First-principles data

[ωB97M-V with measured sublimation enthalpies] reaction MoO2Br2(g) + 2/3 NH3(g) → Mo(s) + 1/3 N2(g) + O2(g) + 2 HBr(g) (remark: this method missed its lab check): enthalpy of reaction at 298 K = 4.21 eV
[DD-PBE0 on r2SCAN+rVV10 geometries] Si-doped anatase TiO2 (1 Si replacing Ti per 8 f.u.), fully optimized at 0 GPa, P-42m space group (remark: not checked against measurements): calculated E_gap = 3.23 eV
[r2SCAN + Boltzmann transport with a constant mean free path] hexagonal Be2Zr [P6/mmm, #191], at the r2SCAN equilibrium geometry (remark: not checked against measurements; the lattice has imaginary phonons at 295 K in one or more functionals): three-axis average of the transverse orbital MR at a field-mean free path product of 100 T nm = 0.28 %, three-axis average of the transverse orbital MR at a field-mean free path product of 1000 T nm = 12 %, orbital Δρ∥/ρ0 averaged over three axes at Bℓ = 100 T·nm = 0.10 %, orbital Δρ∥/ρ0 averaged over three axes at Bℓ = 1000 T·nm = 4.3 %
[PBE0-D3(BJ)//ωB97X-D3(BJ)] gas-phase ion-pair formation e⁻ + ZrCp(NH2)2 → Zr(NH2)2⁺ + Cp⁻ + e⁻ (remark: not checked against measurements): thermodynamic threshold energy at 0 K = 8.72 eV
[r2SCAN on r2SCAN+rVV10 geometries] hydroxylated wurtzite ZnO(10-10), with 3.0 terminal OH, 3.0 bridging OH and 3.0 H2O per nm², surface Zn atom (bonded to 4 O; 1.6 Å below the surface's top heavy atom; one of 8 alike): initial-state Bader charge of Zn (no core hole) = 1.28 e, final-state Bader charge of Zn, including the core-hole charge = 1.88 e, full span of initial-state Zn 2p3/2 XPS shifts within the set of like atoms (highest − lowest) = 0.07 eV
[r2SCAN+rVV10] a free-standing (001) film of 6 cation layers cut from tetragonal (P42/nmc) Hf0.5Zr0.5O2, indexed on a 3.6 × 3.6 × 5.2 Å cell, Hf and Zr in alternate planes, with 1 H2O taken up on each face per 26 Å² cell (remark: not checked against measurements; the film left that phase as it relaxed, and what it became depends on the search; sensitive to the arrangement of H): distance between cation planes 1 and 2, counting from the side with the higher vacuum potential = 2.621 Å, distance between cation planes 2 and 3, counting from the side with the higher vacuum potential = 2.631 Å, distance between cation planes 3 and 4, counting from the side with the higher vacuum potential = 2.627 Å, distance between cation planes 4 and 5, counting from the side with the higher vacuum potential = 2.629 Å, distance between cation planes 5 and 6, counting from the side with the higher vacuum potential = 2.623 Å
[rev-vdW-DF2 on r2SCAN+rVV10 geometries] one Mo atom on a free-standing trigonal-prismatic (1H) WSe2 monolayer missing two adjacent Se atoms from its upper face (remark: the same calculation in r2SCAN+rVV10 missed its lab check): Eb at the lowest-energy site, relative to the free atom (positive = bound) = 4.90 eV, energy relative to an adatom on the pristine sheet at its deepest site = -4.07 eV
[r2SCAN with HSE06 band edges] ScAl7N8 [Cm], Ru on Al's site, an ordered alloy, on the 2a site with 4 N neighbours at a mean 1.91 Å (remark: less sure for a partly filled d or f shell; the host's gap may be too narrow): (+2/+1) double donor level above the valence band = 1.36 eV, (+2/+1) double donor level below the conduction band = 3.98 eV, (+1/0) donor level above the valence band = 2.75 eV, (+1/0) donor level below the conduction band = 2.60 eV, (0/-1) acceptor level above the valence band = 3.56 eV, (0/-1) acceptor level below the conduction band = 1.78 eV
[DD-r2SCAN] alpha-quartz SiO2 [P3221], Be on Si's site, net spin 1 μB at charge -1 and 0 μB at charge -2 (remark: such values missed their lab check): FWHM at 0 K of the luminescence from electron capture by a centre of charge -1 = 0.79 eV
[BEEF-vdW on rescaled rev-vdW-DF2 geometries] carbon replacing one silicon atom in the outermost layer of the (210) surface of TiSi terminated by silicon and titanium, axes b < c < a (remark: the same calculation in rev-vdW-DF2 missed its lab check on pure metals): substitutional incorporation energy (C supplied by gaseous CH4 minus 2 H2, displaced Si going to crystalline Si) = 2.52 eV, segregation energy ΔE_seg referenced to a like site 5.0 Å beneath the surface (negative values favour this site) = -0.52 eV
[rev-vdW-DF2 on r2SCAN+rVV10 geometries] amorphous SiN:H network in which H makes up 20% of the atoms (Si44N62H26 cell), reaction Si-N + H2O → Si-OH + H-N of one molecule with one Si-N bond, at one 1.79 Å bond picked for a low transition state and for a low product, with the attacked Si bonded to 1 H and 3 N, and the leaving N to 1 H and 2 Si at angles of 109° and 136° to the bond (remark: barely checked against measurements; the glass is a bond-switching model; probably about 0.2 eV too low, to judge by coupled cluster on molecules): transition-state energy above the molecule's lowest state beside the bond = 0.71 eV
[rev-vdW-DF2] the reaction TiI4* → TiI3* + I* on Si-terminated C54-TiSi2(111) precovered with 10.3 Cl per nm², 1.36 nm² cell (remark: this method missed its lab check on clean surfaces' barriers; the layer has a lower arrangement that the search missed; the surface itself rearranges; counts from the reactant's rearranged layer; the top may be too high, as its layer is in a higher form than the reactant's; may include a further rebuilding of the surface; it binds differently on the clean surface; the clean surface's value is doubtful): transition-state destabilisation relative to the clean surface, both energies referenced to the gas (positive = less stable) = 2.30 eV